## rhombohedral CaMgBiI [R-3m]
r2SCAN+rVV10 results
total magnetic moment per atom: 0.00 Bohr magnetons per atom